We ran QSGW on B4As3P (space group #215) and found that its strong optical absorption onset E_onset at 10 μm⁻¹ is 4.082 eV, its power reflection coefficient at 589 nm is 25.97 %, its index of refraction n for 589 nm light is 3.078, its extinction coefficient at 589 nm is 0.003, its index of refraction n for 193 nm light is 5.247 and its extinction coefficient at 193 nm is 3.298. When RhAsP (space group #14) is calculated with TPSS, the strong optical absorption onset E_onset at 10 μm⁻¹ is 1.123 eV, the power reflection coefficient at 589 nm is 48.97 %, the index of refraction n for 589 nm light is 5.084, the extinction coefficient at 589 nm is 1.685, the index of refraction n for 193 nm light is 1.594 and the extinction coefficient at 193 nm is 2.370. We ran r2SCAN meta-GGA on InGaAlAsSb2 (space group #1) and found that its strong optical absorption onset E_onset at 10 μm⁻¹ is 1.823 eV, its power reflection coefficient at 589 nm is 41.81 %, its index of refraction n for 589 nm light is 4.389, its extinction coefficient at 589 nm is 1.061, its index of refraction n for 193 nm light is 0.929 and its extinction coefficient at 193 nm is 2.430. When CuGaTeS (space group #9) is calculated with M06-HF, the strong optical absorption onset E_onset at 10 μm⁻¹ is 7.380 eV, the power reflection coefficient at 589 nm is 13.71 %, the index of refraction n for 589 nm light is 2.176, the extinction coefficient at 589 nm is 0.000, the index of refraction n for 193 nm light is 2.617 and the extinction coefficient at 193 nm is 0.000. When cadmium oxide (CdO) (space group #223) is calculated with TASK, the strong optical absorption onset E_onset at 10 μm⁻¹ is 3.042 eV, the power reflection coefficient at 589 nm is 9.460 %, the index of refraction n for 589 nm light is 1.812, the extinction coefficient at 589 nm is 0.314, the index of refraction n for 193 nm light is 1.616 and the extinction coefficient at 193 nm is 0.300. In experiments on CdO (rock salt), the refractive index is 2.49. We ran HSE12 on CsSr2BiO5 (space group Immm) and found that its strong optical absorption onset E_onset at 10 μm⁻¹ is 4.161 eV, its power reflection coefficient at 589 nm is 10.35 %, its index of refraction n for 589 nm light is 1.949, its extinction coefficient at 589 nm is 0.000, its index of refraction n for 193 nm light is 2.186 and its extinction coefficient at 193 nm is 0.171. We ran r2SCAN meta-GGA on zinc selenide (ZnSe) (space group #136) and found that its strong optical absorption onset E_onset at 10 μm⁻¹ is 3.507 eV, its index of refraction n for 193 nm light is 2.418 and its extinction coefficient at 193 nm is 1.618. When ZnSe (zincblende, F-43m) is measured, the refractive index is 2.66 (wavelength within 546-633 nm). We ran r2SCAN meta-GGA on Mg4ZnSTe3Se (space group #1) and found that its strong optical absorption onset E_onset at 10 μm⁻¹ is 3.672 eV, its power reflection coefficient at 589 nm is 18.02 %, its index of refraction n for 589 nm light is 2.475, its extinction coefficient at 589 nm is 0.000, its index of refraction n for 193 nm light is 2.117 and its extinction coefficient at 193 nm is 1.948.